First-principles data

Task: estimate the DFT-r2SCAN result for Cu on Si's site in Si2N2O in Cmc21 (charge -3) (remark: such values missed their lab check).
Answer: initial-state N 1s core-level binding energy shift relative to the pristine crystal for an atom 1.9 Å from the defect center -3.57 eV, initial-state N 1s core-level shift (CLS) in binding energy vs. pristine bulk, mean over 2 atoms 2.0 Å from the defect centre -3.65 eV, initial-state O 1s core-level binding energy shift relative to the pristine crystal for an atom 2.0 Å from the defect center -4.32 eV, initial-state N 1s core-level shift (CLS) in binding energy vs. pristine bulk, mean over 2 atoms 3.3 Å from the defect centre -2.05 eV, initial-state O 1s core-level binding energy shift relative to the pristine crystal for an atom 3.4 Å from the defect center -1.98 eV and initial-state N 1s core-level binding energy shift relative to the pristine crystal for an atom 3.4 Å from the defect center -1.88 eV